Computed values

Decohesion at a (0001) layer of chromium atoms substituting for ruthenium in ruthenium metal (Ru) (P6₃/mmc) (Cr areal density 3.95 nm⁻², i.e. 1 per 4 in-plane primitive cells, uncharged cell, interlayer spacing 2.13 Å at the cut) was studied in PBEsol on rescaled r2SCAN geometries (remark: not checked against measurements; may be of another magnetic state), where its relaxed W_sep (total for the two surfaces) equals 6.25 J m⁻². Within r2SCAN+rVV10 on r2SCAN geometries, decohesion at a (100) layer of platinum atoms substituting for molybdenum in molybdenum (Mo) (Im3̄m) (Pt areal density 2.52 nm⁻², i.e. 1 per 4 in-plane primitive cells, uncharged cell, interlayer spacing 1.58 Å at the cut) (remark: not checked against measurements; r2SCAN probably overstates the clean faces' magnetism) is found to have a relaxed W_sep (total for the two surfaces) of 6.59 J m⁻². Decohesion at a (100) layer of zirconium atoms substituting for copper in copper (Cu) (Fm3̄m) (Zr areal density 3.92 nm⁻², i.e. 1 per 4 in-plane primitive cells, uncharged cell, interlayer spacing 1.79 Å at the cut) was studied in r2SCAN+rVV10 on r2SCAN geometries (remark: not checked against measurements), where its relaxed W_sep (total for the two surfaces) equals 3.67 J m⁻².